DFT results

compound & symmetry & theory & DOS effective mass m$_{d}$* of the conduction band [m_0] & effective density of states in the conduction band at 300 K [cm⁻³] & energy distance from the lowest conduction band to the next [eV] & hole mass [m_0] & valence-band density-of-states effective mass [m_0] & effective density of states in the valence band at 300 K [cm⁻³] \\
\hline
C7H5NO5Pb & P21/c & r2SCAN+rVV10 & 4.0 & 2e+20 & 0.00 & 2.7 & 2.6 & 1.1e+20 \\
K$_{2}$LiCuH$_{4}$ & #70 & r2SCAN & 0.81 & 1.8e+19 & 0.95 & 2.9 & 4.9 & 2.7e+20 \\